With HSE06, we obtain for Mg on Si's site next to O on N's site in beta-Si3N4 [P63/m] (in its lowest form at each charge) (remark: the supercell may bias an open shell's anisotropy; not checked against measurements) a lowest principal value of the elastic dipole (positive if it expands the crystal) (charge 0) of 10.4 eV, a middle principal value of the elastic dipole (positive if it expands the crystal) (charge 0) of 12.4 eV and a highest principal value of the elastic dipole (positive if it expands the crystal) (charge 0) of 14.9 eV.